{"compound": "HfTiSe2Te2", "space_group": "P-3m1", "system": "neutral Se-on-Te antisite, 54-atom cell, from the pure elements", "method": "r²SCAN+D3(BJ)", "defect formation energy [eV]": -0.9}